First-principles data

Al–F bond cleavage (Al(CH$_{3}$CH(CH$_{2}$)CH$_{3}$)3F* → Al(CH$_{3}$CH(CH$_{2}$)CH$_{3}$)3* + F*) on the Al termination of γ-TiAl(110) was studied in optB88-vdW//rev-vdW-DF2 (remark: the same calculation in rev-vdW-DF2 missed its lab check; only an estimate, as no saddle converged), where its reaction barrier measured from the adsorbed reactant equals 1.08 eV. a free-standing (110) film of 8 cation layers cut from monoclinic (P21/c) HfO2 (with 1 HF taken up on each face per 38 Å² cell) was studied in r2SCAN+rVV10 (remark: not checked against measurements), where its surface stress along the 5.25 Å cell edge (tensile positive) equals -1.33 N/m, its surface stress component perpendicular to the 5.25 Å axis (positive in tension) equals 0.70 N/m and its magnitude of the surface stress f$_{xy}$ (x along the 5.25 Å cell edge) equals 0.07 N/m. Within transition-state theory on r2SCAN+rVV10, tricarbonyl(cycloheptatriene)molybdenum adsorbed on a full inhibitor layer of butanal (bound by butanal → C4H7O* + ½ H2; 5.9 per nm²), less one molecule per cell, on bare (110) face of molybdenum (10 Pa gas pressure, 1.54 nm² cell) (remark: not checked against measurements; with estimated vibrations) is found to have a log10 θ$_{eq}$ of the intact molecule at 250 °C, neglecting reactions of -8.5. MoCl5 adsorbed on hydroxylated m-ZrO$_{2}$($\bar{1}$11) with 4.5 bridging OH/nm² (1.33 nm² supercell) was studied in transition-state theory on optB88-vdW//r2SCAN+rVV10 (remark: not checked against measurements; includes a rearrangement of the surface), where its Arrhenius E$_{a}$ for molecular desorption at 250 °C equals 2.89 eV, its log10 of the molecular desorption rate constant in s⁻¹ at 150 °C equals -16.6, its log10 of the molecular desorption rate constant in s⁻¹ at 250 °C equals -10.0, its log10 of the molecular desorption rate constant in s⁻¹ at 350 °C equals -5.6 and its log10 of the molecular desorption rate constant in s⁻¹ at 450 °C equals -2.4. the gas-phase reaction BCl2(dmp) → BCl2 + dmp (dmp: 3-dimethylaminopropyl) was studied in ωB97M(2)//PBE0-D3(BJ) (remark: not checked against measurements), where its reaction enthalpy for bond cleavage at 298 K equals 542.8 kJ/mol. Within r2SCAN with semicore states, a Ga atom (bonded to 4 O at 1.81 to 1.86 Å) in amorphous In-Ga-Zn-O (In:Ga:Zn = 1:3:6) (pristine structure from quench run 1) (remark: such values missed their lab check; a learned potential made the glass) is found to have a ⁷¹Ga quadrupole coupling constant (C_Q) of 16.4 MHz. Within r2SCAN+rVV10, individual W atom on a free-standing 1H-MoSe$_{2}$ membrane with a single-atom Mo vacancy (remark: not checked against measurements; the atom falls into the opening, which then holds it; a hop in from further out wasn't calculated; leaving the opening costs more) is found to have an activation energy for penetration of the sheet from the site where it lands of 0.00 eV. perovskite CaHfO3 ((001) film at -2% biaxial strain, space group P21/m) was studied in HSE06 on r2SCAN+rVV10 geometries (remark: not checked against measurements), where its theoretical electronic band gap equals 6.2 eV.